We ran HSE06-D3(BJ)//r2SCAN+rVV10 on the reaction N2H4(g) + H* → N2H3* + H2(g) (exchange with a surface group; the molecule's H atom bonds to the surface group's H atom, and the rest of the molecule stays on the surface) at a surface Ga atom on H-covered GaN(0001) (H on three top atoms in four, 1.05 nm² cell) (remark: not checked against measurements) and found that its ΔE‡ (from an intermediate) is 1.87 eV, its transition-state energy relative to the separated reactants is -0.44 eV and its barrier for the back reaction out of an intermediate is 1.20 eV.
We ran rev-vdW-DF2//r2SCAN+rVV10 on the etch step (*O)2Si(OH)2 + H2O(g) → (*O)Si(OH)3 + *OH (H2O breaking the Si-O back bond; once the site has reacted with 1 H2O) on α-cristobalite SiO2(101) with 4.9 NH2 per nm² (1.63 nm² cell) (remark: r2SCAN+rVV10 missed its lab check on barriers; the surface is metastable, as it has a lower form) and found that its barrier height ΔE‡ above the adsorbed pre-reaction complex is 1.41 eV, its transition-state energy relative to the separated reactants is 0.93 eV and its reverse activation barrier is 0.80 eV.
We ran HSE06-D3(BJ)//r2SCAN+rVV10 on the etch step COF2(g) → COF (on 1 Ge) + F (on 1 Ge) (COF2 breaking its C-F bond) on bare Ge(111), with adatoms and rest atoms (2×2) (1.66 nm² cell) (remark: not checked against measurements; other bonds change too) and found that its kinetic barrier relative to an intermediate state is 0.69 eV, its transition-state energy relative to the separated reactants is 0.18 eV, its reverse activation barrier is 1.64 eV and its overall forward barrier (maximum energy rise between any two states in reaction order) is 0.69 eV.
We ran RPBE//r2SCAN+rVV10 on the ligand transfer F* + GaCl3 → Cl* + GaFCl2, which hands Cl to a top Zr atom (originally bonded to 6 F) on β-phase ZrF₄(100) (1.54 nm² cell) (remark: r2SCAN+rVV10 missed its lab check on barriers; a higher saddle may lie on the way) and found that its barrier height measured from the adsorbed state is 0.56 eV, its transition-state energy relative to the separated reactants is 0.68 eV, its reverse activation barrier relative to the adsorbed products is 0.12 eV and its highest overall barrier between any state and a later state, with the desorption step counted is 0.72 eV.